First-principles data

| Compound | Space group | Case | Method | Result |
|---|---|---|---|---|
| SrAu2SnSeS3 | P1 | - | PET-MAD-S 1.6 (machine-learned potential) | compression modulus 25 GPa |
| Y-Sc-Al compound YSc2Al | P4mm | Pb_Al center, 1/8 substitution | r²SCAN | a-axis lattice constant 3.409 angstrom; c 8.477 angstrom; average distance from the dopant site to its 12 nearest neighbors 3.240 angstrom; per-atom volume change ΔV/V0 1.062 % |